DFT (r2SCAN) run on titanium tantalum niobium carbide (Ti2Ta2Nb2C3) (space group C2/m) finished: D(E) averaged from about 0.2 eV below to about 0.2 eV above E_F = 0.447 states/eV per atom
hybrid DFT (HSE06) run on NbWPtCu (space group Pmm2), at 16 GPa finished: calculated E_gap = 0.00 eV
SevenNet-l3i5 (machine-learned potential) run on intermetallic Ti4PdCu (space group P4/mmm), in the Zr4PdCu lattice finished: bulk elastic modulus = 38 GPa
rVV10 run on C5H8F4N2O (space group C2/c), (001)-plane biaxial strain: +1.5%, cell clamped out of plane finished: calculated E_gap = 3.64 eV
mBJ run on sodium manganese bismuth oxide (Na3Mn2BiO6) (space group C2), (001) in-plane biaxial strain of +1.5% finished: net magnetic moment μ = 0.00 Bohr magnetons per atom
HSE06@PBE run on As2Se3, sheet finished: calculated E_gap = 1.14 eV
PBEsol+DMFT run on LaY2Co2B2N3 (space group I4/mmm) finished: maximum PM-phase persistent d-shell moment = 0.067 Bohr magnetons, largest equal-time local magnetic moment of any d shell = 1.311 Bohr magnetons, quasiparticle mass enhancement = 1.116
EAM (force field) run on Fe3Cu2 (space group P-3m1) finished: bulk elastic modulus = 133 GPa
SOGGA run on intermetallic ScCo2Sn (space group Pm-3m) finished: net magnetic moment μ = 0.30 Bohr magnetons per atom [expt.: ScCo2Sn (Fm-3m): saturation moment per atom = 0.255 μB (at 4.2 or 5 K)]
hybrid DFT (HSE06) run on intermetallic NiCu5 (space group P2/m) (remark: doubtful: it includes the strain energy of another functional's geometry) finished: ΔH_f = 0.06 eV per atom
PET-OMat-S (machine-learned potential) run on intermetallic MoIrCu2Al2 (space group Fmm2) finished: ΔH_f = -0.12 eV per atom
MS-PBEl run on intermetallic ZnNi5 (space group P-62m), in the MgNi5 lattice finished: D(E) averaged from about 0.2 eV below to about 0.2 eV above E_F = 1.051 states/eV per atom, spin polarisation in the vicinity of the Fermi level = -61.39 %, maximum site-projected spin moment = 0.620 Bohr magnetons